Simulation summary

At the LDA level, Hf4Cu4Ge2Si2Bi3Sb [Fmm2, No. 42] (remark: doubtful: it includes the strain energy of another functional's geometry) shows a Hf2Cu2GeSiSb2–Hf2Cu2GeSiBi2 mixing energy (P-4m2 endmembers as reference) of 1.931 meV atom⁻¹.